compound; symmetry; system; theory; remark; computed band gap [eV]
HoH3O3; P63/m; (0001) surface, 3.5 Å film; HSE03; doubtful: the cells may be in different spin or electronic states, so their differences needn't come from the stated change; 5.37
ScSH; P-6m2; (11-20) surface, 3.5 Å film; HSE03; -; 1.18